First-principles data

With PBEsol+U, we obtain for cubic strontium nickelate (remark: doubtful) a magnetic moment of 0.0 μB per atom.